Simulation summary

Task: estimate the r²SCAN+rVV10 on r²SCAN geometries result for the recoil ejection of O from the surface of chlorinated monoclinic HfO2(-111), with 2.3 terminal Cl and 6.9 bridging Cl per nm² (kick along the outward normal to the O atom, which has 3 O-Hf bonds to the surface and lies 2.20 Å below the highest atom, 1.31 nm² cell at 0 K) (remark: not checked against measurements).
Answer: frozen-geometry removal energy E$_{rem}$ of neutral O 9.35 eV

Q: What does PBEsol on r²SCAN geometries give for the recoil ejection of Zn from the surface of bare (10-10) surface of wurtzite ZnO (zinc at a depth of 0.84 Å from the slab's highest atom, attached through 4 Zn–O bonds, recoiling perpendicularly outward, 0 K, 1.34 nm² cell) (remark: not checked against measurements)?
A: The frozen-geometry removal energy E$_{rem}$ of neutral Zn is 7.49 eV.

Task: estimate the r²SCAN+rVV10 on r²SCAN geometries result for the recoil ejection of Cl from the surface of initially bare amorphous InGaZnO4, then modified (added HCl: 0.9 per nm²) (kick along the outward normal to the Cl atom, which has 2 Cl-Zn bonds to the surface and is outermost, 1.16 nm² cell at 0 K) (remark: not checked against measurements; not converged with the k-mesh; a learned potential made the glass).
Answer: frozen-geometry removal energy E$_{rem}$ of neutral Cl 4.77 eV

Q: What does DFT-r2SCAN give for the recoil ejection of F from the surface of Si0.5Ge0.5(100)-(2×1), with one H on each dimer atom, then modified (H replaced by F: 4.9 per nm²) (kick along the outward normal to the F atom, which has 1 F-Si bond to the surface and is outermost, 1.22 nm² cell at 0 K) (remark: not checked against measurements)?
A: The frozen-geometry removal energy E$_{rem}$ of neutral F is 6.71 eV.

Q: What does PBEsol on r²SCAN geometries give for the recoil ejection of F from the surface of fluorinated rutile GeO2(110), with 5.6 terminal F and 5.6 bridging F per nm² (topmost F, bonded to 1 surface Ge atom, initial velocity along the outward normal, 1.07 nm² supercell, T = 0 K) (remark: not checked against measurements)?
A: The frozen-geometry removal energy E$_{rem}$ of neutral F is 4.99 eV.

Task: estimate the DFT-r2SCAN result for the recoil ejection of Mg from the surface of bare MgO(100) slab (kicked atom Mg (5 Mg-O bonds to the surface, height 0.04 Å below the highest atom), launched at 50° to the outward surface normal, azimuth random among open directions, cell area 1.41 nm², 0 K) (remark: not checked against measurements).
Answer: frozen-geometry removal energy E$_{rem}$ of neutral Mg 11.17 eV

Task: estimate the PBEsol on r²SCAN geometries result for the recoil ejection of O from the surface of bare tetragonal SrTiO3(001), SrO-ended (kick along the outward normal to the O atom, which has 1 O-Ti and 4 O-Sr bonds to the surface and is outermost, 1.21 nm² cell at 0 K) (remark: not checked against measurements).
Answer: frozen-geometry removal energy E$_{rem}$ of neutral O 8.88 eV

Q: What does r²SCAN+rVV10 on r²SCAN geometries give for the recoil ejection of SiHBr from the surface of initially bare Si(100), with buckled dimers (p(2×2)), then modified (added HBr: 5.1 per nm²) (kick along the outward normal to the group SiHBr as a whole, which has 2 Si-Si bonds to the surface and whose Si lies 2.12 Å below the highest atom, 1.18 nm² cell at 0 K) (remark: the same calculation in r2SCAN missed its lab check on differences between elements' cohesive energies)?
A: The unrelaxed removal energy of neutral SiHBr (all atoms fixed) is 4.60 eV.

Task: estimate the r²SCAN+rVV10 on r²SCAN geometries result for the recoil ejection of MoCl from the surface of monolayer of MoS2, then modified (S replaced by Cl: 1.4 per nm²) (kick along the outward normal to the group MoCl as a whole with ligands that it shared with its neighbours, which has 5 Mo-S and 2 Cl-Mo bonds to the surface and whose Mo lies 1.77 Å below the highest atom, 1.40 nm² cell at 0 K) (remark: not checked against measurements).
Answer: unrelaxed removal energy of neutral MoCl (all atoms fixed) 11.25 eV

Q: What does r²SCAN+rVV10 on r²SCAN geometries give for the recoil ejection of Mo from the surface of initially clean Mo(100) surface with S at a coverage of 10.1 × 10¹⁴ cm⁻² (outward normal kick, Mo site with 9 Mo-Mo and 4 Mo-S bonds to the surface, 1.56 Å down from the uppermost atom, 0.79 nm² surface cell at 0 K) (remark: the same calculation in r2SCAN missed its lab check on differences between elements' cohesive energies)?
A: The frozen-geometry removal energy E$_{rem}$ of neutral Mo is 7.72 eV.

Task: estimate the r²SCAN+rVV10 on r²SCAN geometries result for the recoil ejection of Cl from the surface of rearranged amorphous SiO$_2$ with OH, then modified by replacing OH with Cl (0.7 per nm²) (chlorine at a depth of 0.81 Å from the slab's highest atom, attached through 1 Cl–Si bond, recoiling perpendicularly outward, 0 K, 1.45 nm² cell) (remark: not checked against measurements; a learned potential made the glass).
Answer: frozen-geometry removal energy E$_{rem}$ of neutral Cl 5.11 eV

Q: What does DFT-r2SCAN give for the recoil ejection of AlBr from the surface of initially bare Al(111), then modified (added Br: 3.6 per nm²) (kick along the outward normal to the group AlBr as a whole with ligands that it shared with its neighbours, which has 9 Al-Al and 1 Br-Al bonds to the surface and whose Al lies 2.66 Å below the highest atom, 0.83 nm² cell at 0 K) (remark: this method missed its lab check on differences between elements' cohesive energies)?
A: The unrelaxed removal energy of neutral AlBr (all atoms fixed) is 2.72 eV.

Q: What does r²SCAN+rVV10 on r²SCAN geometries give for the recoil ejection of NH2 from the surface of GaN(10-10) with one NH$_2$ on each top Ga and one H on each top N (NH$_2$ with 1 N-Ga bond to the surface given a translational kick straight out along the normal, its N starting 0.73 Å under the highest atom, in a 0.99 nm² cell at 0 K) (remark: not checked against measurements)?
A: The unrelaxed removal energy of neutral NH$_2$ (all atoms fixed) is 4.00 eV.

Task: estimate the RPBE on r²SCAN geometries result for the recoil ejection of Co from the surface of clean Co(0001) surface (Co in the outermost position with 9 Co–Co bonds to the surface, given a kick 25° off the outward normal in a randomly chosen open azimuth, supercell area 0.63 nm², 0 K) (remark: the same calculation in r2SCAN missed its lab check on differences between elements' cohesive energies).
Answer: frozen-geometry removal energy E$_{rem}$ of neutral Co 5.46 eV

Task: estimate the RPBE on r²SCAN geometries result for the recoil ejection of Cl from the surface of initially bare α-Al2O3(0001), then modified (added HCl: 0.7 per nm²) (kick along the outward normal to the Cl atom, which has 1 Cl-Al bond to the surface and is outermost, 1.37 nm² cell at 0 K) (remark: not checked against measurements).
Answer: frozen-geometry removal energy E$_{rem}$ of neutral Cl 5.28 eV

Q: What does HSE06 on r²SCAN geometries give for the recoil ejection of H from the surface of AlN(10-10) with one F on each top Al and one H on each top N (hydrogen at a depth of 0.64 Å from the slab's highest atom, attached through 1 H–N bond, recoiling perpendicularly outward, 0 K, 0.93 nm² cell) (remark: not checked against measurements)?
A: The frozen-geometry removal energy E$_{rem}$ of neutral H is 5.25 eV.

Task: estimate the PBEsol on r²SCAN geometries result for the recoil ejection of Ge from the surface of Ge(100)-2×1 fully covered by Cl-Ge-Ge-Cl dimers (outward normal recoil of Ge (4 Ge-Ge surface bonds, depth 3.28 Å below the top atom), cell area 1.28 nm², 0 K) (remark: the same calculation in r2SCAN missed its lab check on differences between elements' cohesive energies).
Answer: frozen-geometry removal energy E$_{rem}$ of neutral Ge 7.18 eV

Task: estimate the DFT-r2SCAN result for the recoil ejection of NH3 from the surface of amorphous Si$_3$N$_4$ bearing NH$_2$ and NH, reconstructed and then loaded with 3.4 HCl per square nanometre (NH$_3$ with 1 N-Si bond to the surface given a translational kick straight out along the normal, its N starting 2.00 Å under the highest atom, in a 1.16 nm² cell at 0 K) (remark: not checked against measurements; a learned potential made the glass).
Answer: unrelaxed removal energy of neutral NH$_3$ (all atoms fixed) 3.59 eV

Q: What does DFT-r2SCAN give for the recoil ejection of Si(NH2) from the surface of a-Si$_2$N$_2$O bearing 1.7 NH$_2$, 3.4 OH and 3.4 NH per nm² (collective outward-normal kick to Si(NH$_2$), 2 Si-O and 1 Si-N surface bonds, Si 2.33 Å below the highest atom, 1.18 nm² cell, 0 K) (remark: not checked against measurements; a learned potential made the glass)?
A: The unrelaxed removal energy of neutral Si(NH$_2$) (all atoms fixed) is 14.38 eV.